Simulation summary

Ga at the coincidence interface of Cu(111) with bcc Ta(110), most stable site, one solute atom per 0.78 nm², matched at 14:10 surface cells, rotated by 10.2°, Ta strained by 3.1% and -2.7%; DFT-r2SCAN (remark: an idealized interface, with no sites tried inside the Ta); solute-to-nearest-Cu distance for the Ga solute: 2.49 Å; solute-to-nearest-Ta distance for the Ga solute: 2.74 Å; Bader charge of the Ga solute: -0.04 e; Voronoi atomic volume of segregated Ga: 13.2 Å3
a-InGaO (In:Ga = 2:1), Ga atom (bonded to 4 O; 3.78 Å from the defect) at an O vacancy with one H 2.6 Å away (charge -1; as H on metal; the missing O was bonded to 3 In and 1 Ga; the metals nearest to the vacant site are In at 1.7 Å, Ga at 2.2 Å, In at 2.2 Å, Ga at 2.5 Å and Ga at 3.5 Å); LAK on r2SCAN geometries (remark: such values missed their lab check; a learned potential made the glass; metals trap two of the electrons, and in HSE06 such forms are almost never as stable as charge +1); nuclear quadrupole coupling constant C_Q of ⁷¹Ga: 17.4 MHz
AlN, hafnium-lithium pair (Hf_Al–Li_Al), charge 0, spin 1/2, about C1 symmetry, nucleus: Al with 4 N at 1.87 to 1.89 Å, 1.89 Å from the atom with the most spin, the lower in isotropic coupling's size of 2 such; DD-PBE0 on HSE06 geometries (remark: the sign means little, as η is near 1); ²⁷Al quadrupolar coupling constant: 3.24 MHz
ordered Hf0.5Zr0.5O2 (No. 7), carbon-nitrogen pair (C_O–N_O), polar orthorhombic phase, Hf and Zr in alternate (001) planes, charge +3, at a 4-fold site of O and a 3-fold site of O, C1 symmetry, local vibrational mode: the 3rd highest of 3; DFT-r2SCAN (remark: its lab check passed, but had no case like this; the structure may be metastable in r2SCAN; may lie within the host's longitudinal optical band); mode frequency (harmonic): 821 1/cm; ν̃_harm (¹⁴N → ¹⁵N at the defect's N): 811 1/cm; vibrational frequency in the harmonic approximation with the defect's C labelled as ¹³C rather than ¹²C: 819 1/cm; ¹⁸O-labelled mode wavenumber in the harmonic approximation (label replacing one ¹⁶O at 1.37 Å from the C of the defect): 802 1/cm